Computed values

r2SCAN molecular dynamics gives the recoil ejection of OSiF2(OH) from the surface of α-cristobalite SiO2(101) (4.9 F/nm²) with 3.7 HF/nm² added (12.48 eV of recoil energy imparted along the outward normal to the entire OSiF2(OH) moiety, attached via 1 O–Si bond with its O lying 2.60 Å beneath the topmost atom, 1.63 nm² simulation cell, 0 K, single run) an OSiF2(OH) restoring force (t = 152.47 fs) of 0.55 eV/Å, an OSiF2(OH) restoring force (t = 195.97 fs) of 0.67 eV/Å and an OSiF2(OH) restoring force (t = 248.18 fs) of 0.31 eV/Å.